Calculated properties

When substitutional P on the Al site (P_Al) in wurtzite aluminium nitride in P6₃mc (charge +1, spin 1/2, about Cs symmetry, nucleus: P with 4 N at 1.75 to 1.84 Å, part of the defect and with the most spin) is calculated with hybrid DFT (HSE06) (remark: this charge is never the stable one), the Voronoi spin population of the atom is 0.370 electrons, the net s-electron spin within the atom's projector augmented-wave sphere is 0.047 electrons, the p-projected spin magnetization within the atom's PAW sphere is 0.129 electrons and the d-projected spin magnetization within the atom's PAW sphere is 0.058 electrons.
We ran PBEsol on HSE06 geometries on an O interstitial (Oᵢ) in β-trisilicon tetranitride in P6₃/m (charge +1, spin 1/2, about C1 symmetry, nucleus: Si with 4 N at 1.69 to 1.80 Å, 1.8 Å from the atom with the most spin, the lower in isotropic coupling's size of 2 such) and found that its Voronoi spin population of the atom is 0.009 electrons.
When an oxygen divacancy (V_O–V_O) in α-quartz silicon dioxide in P3₂21 (charge +1, spin 1/2, about C1 symmetry, nucleus: Si with 2 O at 1.64 Å and 1 Si at 2.41 Å, with the most spin) is calculated with r2SCAN on HSE06 geometries (remark: this charge is never the stable one), the Voronoi spin population of the atom is 0.648 electrons.
We ran PBEsol on HSE06 geometries on substitutional As on the Al site (As_Al) in corundum (aluminium oxide) (charge -3, spin 1/2, about C1 symmetry, nucleus: Al with 6 O at 1.85 to 2.02 Å, 2.67 Å from the atom with the most spin) (remark: this charge is never the stable one) and found that its Voronoi spin population of the atom is 0.055 electrons.
When substitutional B on the C site (B_C) in 3C-carborundum in F-43m (3C polytype, charge 0, spin 1/2, about C1 symmetry, nucleus: Si with 3 C at 1.87 to 1.88 Å and 1 B at 2.02 Å, 2.02 Å from the atom with the most spin) is calculated with PBEsol on HSE06 geometries, the Voronoi spin population of the atom is 0.093 electrons.
We ran PBEsol on HSE06 geometries on interstitial Fe in monoclinic HfO2 in P21/c (charge +3, spin 3/2, about Ci symmetry, nucleus: Hf with 7 O at 2.02 to 2.24 Å and 1 Fe at 2.59 Å, 2.59 Å from the atom with the most spin, mean of 2 alike) and found that its Voronoi spin population of the atom is -0.009 electrons.
When the Al–vacancy complex (Al_Sn–V_O) in cassiterite (stannic oxide) (charge +2, spin 1/2, about Cs symmetry, nucleus: Sn with 6 O at 2.04 to 2.08 Å, 4.63 Å from the atom with the most spin) is calculated with hybrid DFT (HSE06), the Voronoi spin population of the atom is 0.000 electrons.
We ran r2SCAN on HSE06 geometries on F on O's site in rutile TiO2 in P42/mnm (charge 0, spin 1/2, about Cs symmetry, nucleus: Ti with 6 O at 1.91 to 2.03 Å, 3.54 Å from the atom with the most spin) and found that its Voronoi spin population of the atom is 0.028 electrons.
When a N interstitial (Nᵢ) in elemental silicon-I (charge 0, spin 1/2, about Cs symmetry, nucleus: Si with 4 Si at 2.33 to 2.36 Å, 3.72 Å from the atom with the most spin, mean of 2 alike) is calculated with r2SCAN on HSE06 geometries, the Voronoi spin population of the atom is 0.030 electrons.
We ran DD-PBE0 on HSE06 geometries on the P–H complex (P_Si–Hᵢ) in zinc blende SiGe (an ordered alloy, charge +1, spin 1/2, about C3v symmetry, nucleus: H with 1 P at 1.50 Å and 1 Ge at 1.85 Å, part of the defect, 1.85 Å from the atom with the most spin) (remark: this charge is never the stable one) and found that its Voronoi spin population of the atom is 0.130 electrons.
We ran PBEsol on HSE06 geometries on the F–H complex (Fᵢ–Hᵢ) in monoclinic zirconium oxide in P2₁/c (charge -1, spin 1/2, about C1 symmetry, nucleus: Zr with 7 O at 2.11 to 2.30 Å and 1 H at 2.43 Å, with the most spin) (remark: this charge is never the stable one) and found that its Voronoi spin population of the atom is 0.284 electrons.
When the N–vacancy complex (N_As–V_As) in zinc blende gallium(III) arsenide in F-43m (charge 0, spin 1/2, about C1 symmetry, nucleus: Ga with 3 As at 2.49 to 2.60 Å and 1 Ga at 2.90 Å, 4.12 Å from the atom with the most spin) is calculated with DD-PBE0 on HSE06 geometries (remark: this charge is never the stable one), the Voronoi spin population of the atom is 0.038 electrons.